Task: estimate the DFT-r2SCAN result for the (001) surface plane of Na3YSi6O15 in C2/m (remark: may be polar).
Answer: surface energy σ 1.22 J/m²

Task: estimate the r²SCAN+rVV10 result for the (201) surface plane of KSnAsTe in P4/mbm.
Answer: surface energy σ 0.39 J/m²